With r2SCAN, we obtain for Ta₅Nb₂ (No. 139) a total magnetic moment per atom of 0.00 Bohr magnetons per atom.